Computed values

tetragonal TiCo$_{5}$Al$_{4}$ (P4/mmm) by PET-OMat-S (machine-learned potential) → formation energy -0.57 eV per atom
trigonal Cd$_{5}$HgS$_{5}$Te (P3m1) by DFT (PBEsol) → formation energy -0.48 eV per atom
Ta4ReSe10 (Cm) by HSE06+D3(BJ) (remark: doubtful: it includes the strain energy of another functional's geometry) → formation energy -0.86 eV per atom
monoclinic LaRuAl (C2/m) by HSE06 hybrid DFT → formation energy -0.55 eV per atom
Mo2As2P (Imm2), Imm2 order with 10% unlike pairs by r2SCAN meta-GGA → formation energy -0.33 eV per atom
hexagonal V$_{4}$NiGaC$_{2}$ (P-6m2) by DFT-LDA (remark: doubtful: it includes the strain energy of another functional's geometry) → formation energy -0.46 eV per atom
cubic CsHgBr$_{3}$ (Pm-3m) by r2SCAN meta-GGA → formation energy -1.27 eV per atom
tetragonal Lu$_{4}$ZrAg$_{5}$ (P4/mmm) by DFT (PBEsol) → formation energy -0.25 eV per atom
TiRu2Pt (P4/mmm) by r2SCAN-L (remark: doubtful: it includes the strain energy of another functional's geometry) → formation energy -0.46 eV per atom
HfPd4Zn (F-43m) by DFT (PBEsol) → formation energy -0.39 eV per atom
MoCu5 (Cmmm) by SOGGA (remark: doubtful: it includes the strain energy of another functional's geometry) → formation energy 0.25 eV per atom
In3GaAs3Sb (P4/mmm) by r2SCAN meta-GGA → formation energy -0.04 eV per atom